DFT results

Within PBE, HfZrTi₂N₂ [P2₁] ((2,2) superlattice) is found to have a mean interatomic distance between zirconium and its 3 nearest neighbouring atoms of 2.255 Å and a mean interatomic distance between hafnium and its 3 nearest neighbouring atoms of 2.239 Å.